| Formula | System | Method | Remark | Areal density of Zr(film)–Ru(electrode) contacts [per nm²] | Length of the shortest contact between zirconium in the film and ruthenium in the electrode [Å] | Average contact length d_avg from zirconium in the film to ruthenium in the electrode [Å] |
|---|---|---|---|---|---|---|
| shorted capacitor of tetragonal (P42/nmc) ZrO2 (100) between O-ended RuO2(100) electrodes | 8 cation planes thick, clamped to the polar phase's lattice, pseudocubic indices, fourfold axis in the plane along the polar phase's long axis, rutile RuO2 strained to fit the film, single domain, at the wider of its two interfaces | r2SCAN+rVV10 | not checked against measurements; an electrode reconstructed; an interface reacted | 15.0 | 2.87 | 3.34 |